DFT results

| Crystal | Space group | experiment | Theory | Remark | Energy of formation [eV per atom] |
|---|---|---|---|---|---|
| InScSi2O7 | No. 5 | - | DFT-PBEsol | - | -2.7 |
| B2NP | No. 187 | - | MACE-MPA-0 (machine-learned potential) | doubtful: it includes the strain energy of another functional's geometry | 0.1 |
| ScLaO3 | No. 11 | - | RPBE | doubtful: it includes the strain energy of another functional's geometry | -3.5 |
| VW2S4Se2 | No. 8 | - | PBE+D3(BJ) | - | -0.8 |
| ordered Sn0.75Si0.25O2 | No. 71 | - | RPBE | doubtful: it includes the strain energy of another functional's geometry | -1.5 |
| alpha-CdSO4 | - | formation enthalpy -926.17 kJ/mol, or -1.5999 eV/atom (298 K) | DFT-PBE | - | -1.3 |
| ordered Ru2Ge0.5Si0.5 | No. 187 | - | DFT-PBE | - | 0.0 |
| AlGa2AsSb2 | No. 156 | - | PET-MAD-S 1.6 (machine-learned potential) | - | -0.3 |
| IrCu | P63/mmc | - | DFT-PBEsol | - | 0.1 |
| RbKAs2F12 | P-1 | - | DFT (r2SCAN) | doubtful: it includes the strain energy of another functional's geometry | -2.6 |
| Ni3IrSi4 | No. 6 | - | DFT-PBE | - | -0.6 |
| In3AlGa4As8 | No. 160 | - | DFT (LDA) | - | -0.3 |
| PbCdSSe | P3m1 | - | DFT-PBE | - | -0.5 |
| Bi2Ba2Se5 | No. 164 | - | PET-OMat-S (machine-learned potential) | doubtful: it includes the strain energy of another functional's geometry | -1.1 |
| W4Ti | No. 12 | - | TPSS | doubtful: it includes the strain energy of another functional's geometry | -0.1 |
| ordered WSe0.25Te1.75 | No. 156 | - | DFT (LDA) | - | -0.1 |
| Ni3Fe3Se4 | No. 8 | - | PET-OMat-S (machine-learned potential) | - | -0.1 |
| SnZrTi2O8 | Pmm2 | - | DFT-PBEsol | - | -2.8 |
| TiGe2S2O4 | P1 | - | DFT-PBEsol | - | -1.5 |
| MoTa4C5 | No. 166 | - | DFT (LDA) | doubtful: it includes the strain energy of another functional's geometry | -0.5 |
| PbGeCO | No. 156 | - | DFT-PBE | doubtful: it includes the strain energy of another functional's geometry | 0.4 |
| Li4Au2GePb | No. 160 | - | DFT-PBEsol | - | -0.4 |
| Zr2PbSrO6 | No. 123 | - | DFT (r2SCAN) | doubtful: it includes the strain energy of another functional's geometry | -3.2 |
| B2NAs | No. 160 | - | DFT-PBEsol | - | 0.1 |
| NbV2TiSi4 | No. 25 | - | PET-MAD-S 1.6 (machine-learned potential) | - | -0.3 |
| B3N2As | No. 44 | - | DFT (r2SCAN) | doubtful: it includes the strain energy of another functional's geometry | -0.3 |
| LiNbO3 | Pnma | LiNbO3 (hexagonal, R3c): formation enthalpy -1365.2 kJ/mol, or -2.8299 eV/atom (298 K) | DFT-PBEsol | - | -2.6 |
| Zr2HfSiO8 | No. 38 | - | DFT-PBEsol | - | -3.1 |
| Hf2Zr3O10 | R-3m | - | r2SCAN+rVV10 | doubtful: it includes the strain energy of another functional's geometry | -3.9 |
| PaN | No. 186 | - | DFT (r2SCAN) | - | -1.3 |
| ReTiW2S8 | No. 156 | - | DFT-PBEsol | doubtful: it includes the strain energy of another functional's geometry | -0.9 |
| MgZnO2 | R-3m | - | PBE+D3(BJ) | doubtful: it includes the strain energy of another functional's geometry | -2.0 |